Cu on Si's site near the interface of pseudomorphic Si0.75Ge0.25 on Si(001), Si₀.₇₅Ge₀.₂₅ side of interface 1, depth 2.0 Å, 4 Si first neighbours
functional: TASK
remark: one site in one model; shallow levels aren't counted
stable charge with the Fermi level at the VBM of Si0.75Ge0.25: 0.00 e
stable charge with the Fermi level at the CBM of Si0.75Ge0.25: -2 e

O vacancy with added H near the interface of SiO₂ on Si₀.₇₅Ge₀.₂₅(001) strained to Si, in the amorphous SiO₂, 1.8 Å away from interface 1
functional: r2SCAN
remark: one site in one model; shallow levels aren't counted; its depth differs with its charge
stable charge with the Fermi level at the VBM of Si0.75Ge0.25: 1 e
stable charge with the Fermi level at the CBM of Si0.75Ge0.25: -1 e